PtSiZr4(101) surface (P4/mcc, no. 124), 4.2 Å thick layer
functional: HSE06
DOS within ~0.2 eV of E_F: 0.902 states/eV per atom

alpha-Al2O3, Fe on the Al site (FeAl), 1 out of 16
functional: vdW-DF2
net magnetic moment of the simulation cell (spin only): 5 μ_B
largest on-site spin moment: 4.040 μ_B

Al4Cu2Rh (Cmmm, no. 65), Fe on the Cu site (FeCu), 1 out of 8
functional: PBEsol
DOS within ~0.4 eV of E_F: 0.303 states/eV per atom
spin polarisation in the vicinity of the Fermi level: -0.66 %

BaFe2P2O8 (R-3)
functional: MS-B86bl
remark: doubtful: it includes the strain energy of another functional's geometry
formation energy: -2.07 eV/atom